DFT results

Q: What does LAK ΔSCF on r²SCAN geometries give for an O atom (neighbours Ga at 1.84 Å (which has 4 O), Zn at 1.94 Å (3 O), In at 2.10 Å (6 O); 2.87 Å from the defect) at interstitial H (charge -1; as H on metal; nearest metals Zn at 1.6 Å, Zn at 1.7 Å, In at 2.6 Å, Ga at 2.9 Å and Zn at 3.2 Å) in amorphous 2:1:1 indium-gallium-zinc oxide (remark: not checked against measurements; a learned potential made the glass; usually not the lowest form at this charge; includes a lasting rearrangement of the glass; without the cell's charged background, about 0.2 eV higher per unit of positive charge)?
A: The XPS chemical shift ΔEb of the O 1s level relative to its mean in the defect-free film is -0.16 eV.

Q: What does r²SCAN + T-matrix and Boltzmann transport give for In-site Sc in bixbyite indium(III) oxide (In(C2) site, charge q = 0, n_def = 1e20 cm⁻³) (remark: this method missed its lab check)?
A: The phonon thermal conductivity at 300 K with the defect's mass mismatch but unchanged force constants is 13.0 W/m-K and the κL (300 K, defect IFC perturbation only) is 13.4 W/m-K.

Q: What does optB88-vdW//rev-vdW-DF2 give for the surface reaction SiCl3I_ads → SiCl3_ads + I_ads on CoSi(100), Co/Si termination (remark: not checked against measurements)?
A: The surface reaction energy ΔE, each adsorbate in its own cell is -1.38 eV.

Task: estimate the ωB97M-V//ωB97X-D3(BJ) result for the gas-phase dissociative ionization e⁻ + Co(MeCp)(CO) → Co(MeCp)⁺ + CO + 2 e⁻ (remark: not checked against measurements).
Answer: thermochemical reaction threshold ΔE(0 K) 8.37 eV

Q: What does PBE0-D3(BJ)//ωB97X-D3(BJ) give for the gas-phase dissociation In(dmp) → In + dmp (dmp: 3-dimethylaminopropyl) (remark: not checked against measurements)?
A: The BDE at 0 K is 2.38 eV.

Task: estimate the HSE06 result for oxygen interstitial defect in a-In-Zn-O, In/Zn = 2/1 (Fermi level at the conduction band edge, relative to ½O2) (remark: a learned potential made the glass; not checked against measurements, and a related check on crystals missed).
Answer: standard deviation of the defect formation energy across sites (q = 0) 0.21 eV and standard deviation of the defect formation energy across sites (q = -2) 0.22 eV

Task: estimate the rev-vdW-DF2 result for dicobalt hexacarbonyl tert-butylacetylene adsorbed on bare TiN(100) (intact molecule, surface coverage 0.56 nm^-2) (remark: partly dissociated, with a bond stretched by over 18%).
Answer: minimum O-Ti distance between adsorbate O and surface Ti 2.25 angstrom

Q: What does HSE06 give for Cl_O in amorphous In-Ga oxide (In:Ga = 1:5) (at the position of a host O atom formerly bound to Ga (1.87 Å), Ga (1.91 Å) and Ga (1.92 Å)) (remark: a learned potential made the glass; not checked against measurements; one site in one model)?
A: The transition level ε(−1/+1) measured down from the CBM is -0.91 eV.

Q: What does CCSD(T)//ωB97X-D3(BJ) give for the ionizing collision of an electron with a free BiBr2 molecule producing BiBr + Br⁺ + 2e (remark: not checked against measurements)?
A: The thermochemical reaction threshold ΔE(0 K) is 13.83 eV.

Q: What does r²SCAN with half a core hole give for an O atom (of a hydroxyl; neighbours Ga at 1.87 Å (which has 4 O), In at 2.22 Å (6 O); H at 0.980 Å; 0.98 Å from the defect) at interstitial H (charge +1; as a hydroxyl; nearest metals Ga at 2.4 Å, In at 2.7 Å, Ga at 2.8 Å, Zn at 2.9 Å and Ga at 2.9 Å) in amorphous InGaZnO4 of low density (5.53 g/cm³) (1 eV broadening, energy scale calibrated to ZnO's measured peak) (remark: not checked against measurements; a learned potential made the glass)?
A: The O K-edge XANES peak cross-section (only peak) is 1.65 Mb.

Q: What does rev-vdW-DF2 give for the surface reaction NH2NH_ads → NH2N_ads + H_ads on single-crystal Cu(111) (remark: not checked against measurements)?
A: The surface reaction energy ΔE, each adsorbate in its own cell is 0.61 eV.

Q: What does transition-state theory on r²SCAN+rVV10 give for the reaction MoCl5 → MoCl4* + Cl* at a full inhibitor layer of trichloro(propyl)silane (bound by Si(nPr)Cl3 → SiC3H7* + 3 Cl*; 2.0 per nm²), less one molecule per cell, on clean (110) facet of Mo (in-plane cell area 1.54 nm², pressure of the gas 10 Pa) (remark: not checked against measurements; an unconfirmed saddle; the inhibitors move aside, over an unknown barrier; the product can fall back, so it assumes a further step that takes 1 s; the reference layer relaxed to a lower form; with estimated vibrations)?
A: The log10 of the site-normalised net rate (s⁻¹) at 250 °C, parallel reactions not considered is 2.7, the log10 of the site-normalised net rate (s⁻¹) at 400 °C, parallel reactions not considered is 2.1 and the log10 of the site-normalised net rate (s⁻¹) at 550 °C, parallel reactions not considered is 1.7.